Computed values

| Crystal | Symmetry | experiment | Functional | Theoretical Eg (direct) [eV] |
|---|---|---|---|---|
| rock-salt ZnO | Fm-3m | ZnO (hexagonal, P63mc): band gap 3.35 eV | HSE06 | 3.960 |